transition-state theory on r2SCAN+rVV10 run on amorphous WO3, OH coverage 4.1 nm⁻² (native WOx model), reaction Mo(NtBu)2(NMe2)2 → Mo(NtBu)2(NMe2)* + NMe2* (Mo(NtBu)2(NMe2)2 = bis(tert-butylimido)bis(dimethylamido)molybdenum), cell footprint 1.46 nm², gas pressure set to 10 Pa (remark: this method missed its lab check on sticking probabilities; a lower path may exist; one patch of a glass that a learned potential made; the product can fall back, so it assumes a further step that takes 1 s; with estimated vibrations) finished: log10 of the net rate per site in s⁻¹ at 150 °C, ignoring competing reactions = -2.4, log10 of the net rate per site in s⁻¹ at 250 °C, ignoring competing reactions = -5.4, log10 of the net rate per site in s⁻¹ at 350 °C, ignoring competing reactions = -7.4, log10 of the net rate per site in s⁻¹ at 450 °C, ignoring competing reactions = -8.8
harmonic transition-state theory on optB88-vdW//rev-vdW-DF2 run on reaction MoCl* → Mo* + Cl* on Mo/N-terminated β-Mo2N(001) (remark: the same calculation in rev-vdW-DF2 missed its lab check on barriers) finished: base-10 logarithm of the forward reaction rate constant in s⁻¹ at 200 °C = 6.7, base-10 logarithm of the forward reaction rate constant in s⁻¹ at 300 °C = 7.7, base-10 logarithm of the forward reaction rate constant in s⁻¹ at 400 °C = 8.4, log10 of the backward rate constant in site⁻¹ s⁻¹ at 300 °C and unit coverages = 11.3